DFT results

## CrTiSnO₆ [P4₂nm]
r²SCAN+U results
avg. spin mag. moment per Cr (own + induced): 2 Bohr magnetons

## RbLiHgF₆ [P312]
DFT-r2SCAN results
avg. spin mag. moment per Hg (own + induced): 2 Bohr magnetons

## CaCo₂GeAs [I4mm]
DFT-r2SCAN results
remark: With all its spins parallel, the crystal lies 10 meV per spin above this order in r2SCAN, which is far less than in the model. So its spins don't follow the model, and none of these values can be relied on
avg. spin mag. moment per Co (own + induced): 0.74 Bohr magnetons

## Cs₂SrEuSb₂ [P4̄m2]
r²SCAN+U results
avg. spin mag. moment per Eu (own + induced): 6.94 Bohr magnetons

## Sc₆CoSb₂ [P6̄2m]
DFT-r2SCAN results
avg. spin mag. moment per Co (own + induced): 3.31 Bohr magnetons

## EuCo₂Al₉ [P6/mmm]
r²SCAN+U results
avg. spin mag. moment per Eu (own + induced): 7.01 Bohr magnetons

## CaOsBr₆ [C2/m]
r²SCAN+rVV10 results
avg. spin mag. moment per Os (own + induced): 2 Bohr magnetons

## Ca₂AlCrO₅ [Ima2]
DFT-r2SCAN results
avg. spin mag. moment per Cr (own + induced): 2.93 Bohr magnetons

## TiTaMn₄ [F4̄3m]
DFT-r2SCAN results
avg. spin mag. moment per Mn (own + induced): 1.52 Bohr magnetons

## LiFeAlF₆ [P4₂nm]
r²SCAN+U results
avg. spin mag. moment per Fe (own + induced): 4 Bohr magnetons

## Ta₃CrAl₂C₂ [P3m1]
DFT-r2SCAN results
avg. spin mag. moment per Cr (own + induced): 2.31 Bohr magnetons

## LiEuGe₂ [Pnma]
r²SCAN+U results
avg. spin mag. moment per Eu (own + induced): 7.12 Bohr magnetons

## NaSmCoWO6 [P21]
r²SCAN+U results
avg. spin mag. moment per Co (own + induced): 3 Bohr magnetons

## C8H9F8N4NiP [C2/c]
r²SCAN+rVV10 results
avg. spin mag. moment per Ni (own + induced): 2 Bohr magnetons

## SnVTe₄ [C2/m]
DFT-r2SCAN results
avg. spin mag. moment per V (own + induced): 1.61 Bohr magnetons

## K₃Na₃VCl₈ [R3̄m]
r²SCAN+U+rVV10 results
avg. spin mag. moment per V (own + induced): 3 Bohr magnetons